{"formula": "Ca5Sn2As6", "sg": "Pbam, no. 55", "case": "(100) facet", "xc": "r2SCAN+rVV10", "specific surface energy [J/m²]": 0.65}
{"formula": "KCrO3F", "sg": "P1, no. 1", "xc": "BSE on r2SCAN", "linear dichroism at the O 1s absorption edge [Mb]": 6.35, "redshift of the first oxygen K-edge peak from the conduction band onset by the Bethe-Salpeter equation [eV]": 4.8}
{"formula": "Cu2MgGeTe4", "sg": "I-4, no. 82", "xc": "DFT (r2SCAN)", "net spin moment [μB per atom]": 0.00}
{"formula": "Mg2Ge2SbP3", "sg": "C2, no. 5", "case": "(31-1) facet", "xc": "DFT (r2SCAN)", "remark": "may be polar", "specific surface energy [J/m²]": 0.79}
{"formula": "Cu2CdIn2Se5", "sg": "C222_1, no. 20", "case": "temperature: 300", "xc": "hybrid DFT (HSE06)", "lattice thermal conductivity along the most conductive direction at 300 K from the Boltzmann transport equation with HSE06 [W/(m K)]": 5.47, "direction-averaged LTC in the isotopically pure limit at 300 K (phonon BTE at the HSE06 level) [W/(m K)]": 5.14, "fraction of the scattering of heat-carrying phonons arising from four-phonon (4ph) processes in an HSE06 Boltzmann transport calculation at 300 K [%]": 21.2, "phonon mean free path at 50% cumulative lattice thermal conductivity at 300 K (BTE, HSE06) [nm]": 234.6, "BTE-calculated a-axis lattice thermal conductivity κ_L at T = 300 K at the HSE06 level [W/(m K)]": 5.47, "κ_L along b at 300 K (BTE, HSE06) [W/(m K)]": 4.67}
{"formula": "CaNiSn2", "sg": "Cmcm, no. 63", "xc": "DFT (r2SCAN)", "theoretical band-gap energy [eV]": 0.00}
{"formula": "ScPdZn", "sg": "Cmcm, no. 63", "xc": "DFT (r2SCAN)", "mean imaginary relative permittivity ε″ due to interband transitions in the 800–2500 nm range": 29.8, "average C_abs/V of a small sphere in water (λ = 700–1350 nm) [μm² per μm³]": 5.5, "average C_abs/V of a small sphere in water (λ = 400–700 nm) [μm² per μm³]": 23.8}
{"formula": "In4SnS8", "sg": "R3m, no. 160", "xc": "HSEsol", "remark": "without LO-TO splitting", "highest Γ-point phonon frequency [cm^-1]": 364}